With r2SCAN+U, we obtain for BaDyFe4O7 in P1 a specific heat at constant volume at 298 K of 0.421 J g⁻¹ K⁻¹.

Calculations on CaZnZr<sub>2</sub>N<sub>4</sub> in Cmcm, #63 with r2SCAN yield a specific heat at constant volume at 298 K of 0.458 J g⁻¹ K⁻¹.

Calculations on CuZn<sub>2</sub>F<sub>6</sub> in P2<sub>1</sub>/c, #14 with r2SCAN yield a specific heat at constant volume at 298 K of 0.627 J g⁻¹ K⁻¹.

With r2SCAN, we obtain for GeS<sub>2</sub> (germanium disulfide) in I-42d, #122 a specific heat at constant volume at 298 K of 0.480 J g⁻¹ K⁻¹.